DFT results

Crystal & Space group & Method & Formation energy [eV/atom] \\
\hline
orthorhombic antimony(III) phosphate (SbPO$_{4}$) & Cmcm & PBEsol & -1.96 \\